Simulation summary

SrAgScTe₃ in No. 12 / r2SCAN+rVV10 shifted to the HSE06 gap / refractive index at long wavelengths: 3.01 / electronic permittivity: 9.05 / refractive index at 589 nm: 3.77 / birefringence at long wavelengths: 0.082 / birefringence at 589 nm: 0.172 / onset of direct absorption at 1 per μm: 1.54 eV
SrBiO₂I in No. 63 / r2SCAN / electron effective mass: 0.57 electron masses
La₂ScPt₄Sn₃ in No. 115 / r2SCAN / unscreened plasma energy of free electrons: 3.15 eV / least unscreened plasma energy over polarisations: 2.51 eV / lowest plasmon: 12.81 eV / sunlight absorbed by an opaque piece: 48 % / daylight through a 10 nm film: 37 % / width of hyperbolic range: 0.00 eV
MgMnGa in No. 11 / r2SCAN / mean Bader basin volume (Mg): 6.9 Å³ / mean Bader basin volume (Mn): 15.6 Å³ / mean Bader basin volume (Ga): 29.0 Å³
TlHoS2 in R-3m / r2SCAN+rVV10 / mean Bader charge (Tl): 0.62 e / mean Bader charge (Ho): 1.95 e / mean Bader charge (S): -1.28 e
Ba2FeScAsO3 in P4/nmm / r2SCAN / bulk over shear modulus: 1.75 / longitudinal sound speed: 5.09 km/s / transverse sound speed: 2.90 km/s / mean sound speed: 3.23 km/s / Debye temperature: 366 K / minimum lattice thermal conductivity: 0.88 W/(m K)
BiAtCl₂ in No. 12 / r2SCAN+rVV10 / computed least direct gap: 2.61 eV / computed band gap with spin-orbit coupling: 1.27 eV / computed least direct gap with spin-orbit coupling: 1.39 eV
Mg2PtGaO6 in R3 / r2SCAN / log moment slope with log volume: 1.71 / hydrostatic bulk modulus: 191 GPa